KPd2(PO4)3 in R-3; r²SCAN; m*$_{DOS}$ (electrons): 11 m₀; effective density of states for electrons at room temperature: 9e+20 cm⁻³; energy distance from the lowest conduction band to the next: 0.00 eV; m$_h$*: 6.0 m₀; valence-band density-of-states effective mass: 12 m₀; VB effective density of states at room temperature: 1e+21 cm⁻³
LaCrO3 in Pm-3m; r2SCAN+U; m*$_{DOS}$ (electrons): 0.99 m₀; effective density of states for electrons at room temperature: 2.5e+19 cm⁻³; energy separation to the next conduction band of the same spin: 0.00 eV; m$_h$*: 3.2 m₀; valence-band density-of-states effective mass: 14 m₀; VB effective density of states at room temperature: 1.3e+21 cm⁻³